DFT results

When a Zn_{Ga} center (site 1 of 4) in Mg2Ga9Al (#123) (1 in 18) is calculated with r2SCAN meta-GGA, the substitutional energy is -0.11 eV.

When a Sn_{Pb} center (site 2 of 2) in Pb4CdTe5 (#12) (1 in 12) is calculated with SCAN+rVV10 (remark: doubtful: it includes the strain energy of another functional's geometry), the substitutional energy is 0.34 eV.

When a Ga_{Sn} center (site 4 of 6) in AuCuInSn3 (#156) (1 in 18) is calculated with HSE06 hybrid DFT, the substitutional energy is -0.07 eV.

We ran HSE06 hybrid DFT on Zn substituting for Ga (4-fold site) in Ga4AlN3P2 (C2) (1 in 12) and found that its substitutional energy is 1.57 eV.

We ran r2SCAN meta-GGA on Hf substituting for In (site 1 of 2) in InSb-IV (Cmcm) (1 in 12) and found that its substitutional energy is 0.14 eV.

When a Pb_{Ca} center (site 1 of 3) in Ca5Y3S8 (#166) (1 in 10) is calculated with r2SCAN+SOC, the substitutional energy is 4.45 eV.

When Cd substituting for Ag (site 3 of 3) in ZrAg5 (P4/mmm) (1 in 20) is calculated with DFT-LDA (remark: doubtful: it includes the strain energy of another functional's geometry), the substitutional energy is -0.16 eV.

When Bi substituting for Sn in BeAg2SnS4 (I-42m) (1 in 4) is calculated with DFT (PBEsol) (remark: doubtful), the substitutional energy is 1.06 eV.

We ran HSE06 hybrid DFT on Fe substituting for Mo (site 4 of 4) in Mo2S3Te (Pmm2) (1 in 8) (remark: doubtful: it includes the strain energy of another functional's geometry) and found that its substitutional energy is 3.58 eV.

When an In_{Tl} center in KTlO2 (#166) (1 in 13) is calculated with DFT-LDA (remark: doubtful: it includes the strain energy of another functional's geometry), the substitutional energy is -2.23 eV.

When a Fe_{Co} center in Co2In3 (#164) (1 in 12) is calculated with DFT (PBEsol), the substitutional energy is 0.32 eV.

We ran PET-MAD-S 1.6+D3(BJ) (machine-learned potential) on a Nb_{Ti} center (10-fold site) in Ti2PtNiSi2 (#160) (1 in 8) and found that its substitutional energy is 0.88 eV.